| compound | symmetry | system | functional | work function [eV] |
|---|---|---|---|---|
| PtCaSi | P213 | (210)-oriented surface | r2SCAN | 3.91 |
| Pt2SmSi2 | P4/nmm | (112)-oriented surface | r2SCAN | 4.14 |